Simulation summary

| Compound | System | Theory | Remark | Result |
|---|---|---|---|---|
| the aqueous cleavage of the Si-N bond of Si(NHSiH3)(NH2)2-NHSiH3 (a cluster model of silicon nitride) by acid hydrolysis with H3O⁺ | 3 further explicit waters, etchant at 1 mol/L, associative path | PBE0-D3(BJ)/SMD//B3LYP-D4 | this method missed its lab check; in ωB97M-V/SMD it lies below a neighboring minimum, so is no barrier from that side | TS3 Gibbs energy vs. free reactants (3 H transfers, 25 °C) -9.1 kJ mol⁻¹; Gibbs free energy of the fourth transition state (H transfer) relative to the separated reactants at 25 °C -5.9 kJ mol⁻¹ |
| Si–O bond scission in aqueous SiF<sub>3</sub>-OSiH<sub>3</sub>, a molecular model of SiO<sub>2</sub>, by H2O with the aid of HF | 1 M etchant, 3 more waters treated explicitly, associative channel | PBE0-D3(BJ)/SMD//B3LYP-D4 | this method missed its lab check; in ωB97M-V/SMD it lies below a neighboring minimum, so is no barrier from that side | TS3 Gibbs energy vs. free reactants (2 H transfers, 25 °C) 30.9 kJ mol⁻¹ |
| neutral Si–O bond hydrolysis in SiF<sub>3</sub>–OSi(OH)<sub>2</sub>F (SiO<sub>2</sub> cluster model) in water | pure water, 3 explicit water molecules added, via the associative pathway | LC-ωPBE-D3(BJ)/SMD//B3LYP-D4 | this method missed its lab check; in ωB97M-V/SMD it lies below a neighboring minimum, so is no barrier from that side | free energy of the H-transfer transition state TS3 relative to the isolated reactants at 25 °C 17.9 kJ mol⁻¹ |
| Si-O bond breaking by HF<sub>2</sub>⁻(aq) in SiO<sub>2</sub> modeled as a Si(OH)F<sub>2</sub>-OSiH<sub>3</sub> cluster | 1 M etchant, 4 more waters treated explicitly, associative channel | LC-ωPBE-D3(BJ)/SMD//B3LYP-D4 | this method missed its lab check; in ωB97M-V/SMD it lies below a neighboring minimum, so is no barrier from that side | free energy of the H-transfer transition state TS3 relative to the isolated reactants at 25 °C -1.4 kJ mol⁻¹ |
| aqueous cleavage of the Zn-O bond of Zn(OH)(H2O)2-OIn(OH)2(H2O) (a cluster model of an oxide of In, Ga, Zn or Sn, such as IGZO or ITO) by oxalic acid | microsolvated by 3 extra waters, 1 mol/L etchant, metal binds the entering ligand first | ωB97M-V/SMD//B3LYP-D4 | this method missed its lab check; no saddle was found, so a constrained structure stands in for it; includes the metal's uptake of water; the metal may hold too few waters; forms with a further bridge, which can be much lower, were left out | free energy of the third transition state (Zn-O bond breaking) with respect to the isolated reactants at 25 °C -58.3 kJ mol⁻¹ |
| aqueous-phase Si–O bond scission in the SiO<sub>2</sub> cluster model Si(OH)<sub>2</sub>F-OSi(OH)<sub>3</sub> by HF in the presence of H<sub>3</sub>PO<sub>4</sub> | 3 additional explicit water molecules, 1 M preassociated etchant, associative pathway | ωB97M-V/SMD//B3LYP-D4 | this method missed its lab check; in ωB97M-V/SMD it lies below a neighboring minimum, so is no barrier from that side | free energy of the third transition state (Si-O bond breaking) with respect to the isolated reactants at 25 °C 37.3 kJ mol⁻¹ |
| Y-O bond breaking by HF<sub>2</sub>⁻(aq) in Y<sub>2</sub>O<sub>3</sub> modeled as an Y(OH)F(H<sub>2</sub>O)-OY(OH)<sub>2</sub>(H<sub>2</sub>O) cluster | microsolvated by 3 extra waters, 1 mol/L etchant, metal binds the entering ligand first | ωB97M-V/C-PCM//B3LYP-D4 | this method missed its lab check; no saddle was found, so a constrained structure stands in for it; includes the metal's uptake of water; the metal may hold too few waters; forms with a further bridge, which can be much lower, were left out | free energy of the third transition state (Y-O bond breaking) with respect to the isolated reactants at 25 °C -124.5 kJ mol⁻¹ |
| Si-Si bond-breaking attack of HF<sub>2</sub>⁻(aq) on the SiH<sub>2</sub>F-SiH<sub>3</sub> cluster model of silicon | 1 M etchant, 3 more waters treated explicitly, associative channel | ωB97M-V/SMD//B3LYP-D4 | this method missed its lab check; in ωB97M-V/SMD it lies below a neighboring minimum, so is no barrier from that side | Gibbs free energy of TS3 (Si–F bond formation with H transfer) relative to the separated reactants at 25 °C 56.5 kJ mol⁻¹; ΔG<sub>TS4</sub> relative to the sum of the isolated reactants (transfer of 2 H, T = 25 °C) 34.4 kJ mol⁻¹ |
| aqueous cleavage of the Ga-O bond of Ga(OH)2(H2O)-OIn(OH)2(H2O) (a cluster model of an oxide of In, Ga, Zn or Sn, such as IGZO or ITO) by HF with H3O⁺ | 3 additional explicit water molecules, 1 M preassociated etchant, incoming ligand binds to the metal first | ωB97M-V/SMD//B3LYP-D4 | this method missed its lab check; in ωB97M-V/SMD it lies below a neighboring minimum, so is no barrier from that side; includes the metal's uptake of water; the metal may hold too few waters; forms with a further bridge, which can be much lower, were left out | ΔG(TS3, Ga–O cleavage + H transfer) vs. separated reactants at 25 °C -71.2 kJ mol⁻¹ |
| the aqueous cleavage of the Si-Si bond of SiH2(OH)-Si(SiH3)(GeH3)2 (a cluster model of SiGe) by HF | 3 further explicit waters, etchant at 1 mol/L, associative path | ωB97M-V/SMD//B3LYP-D4 | this method missed its lab check; in ωB97M-V/SMD it lies below a neighboring minimum, so is no barrier from that side | free energy of the H-transfer transition state TS3 relative to the isolated reactants at 25 °C 44.5 kJ mol⁻¹ |
| the aqueous cleavage of the Si-N bond of Si(NH2)3-NHSiH3 (a cluster model of silicon nitride) by water (helped by F⁻) | 3 further explicit waters, etchant at 1 mol/L, associative path | PBE0-D3(BJ)/SMD//B3LYP-D4 | this method missed its lab check; in ωB97M-V/SMD it lies below a neighboring minimum, so is no barrier from that side | free energy of the H-transfer transition state TS3 relative to the isolated reactants at 25 °C 44.8 kJ mol⁻¹; TS4 Gibbs energy ΔG referenced to the separate reactants at 25 °C (Si–N bond rupture) 45.2 kJ mol⁻¹ |
| H<sub>2</sub>SO<sub>4</sub>-induced splitting of the Si–N bond in a water-solvated silicon nitride cluster (SiF<sub>3</sub>-N(SiH<sub>3</sub>)<sub>2</sub>) | 3 additional explicit water molecules, 1 M preassociated etchant, associative pathway | LC-ωPBE-D3(BJ)/SMD//B3LYP-D4 | this method missed its lab check; in ωB97M-V/SMD it lies below a neighboring minimum, so is no barrier from that side | free energy of the H-transfer transition state TS3 relative to the isolated reactants at 25 °C 32.9 kJ mol⁻¹ |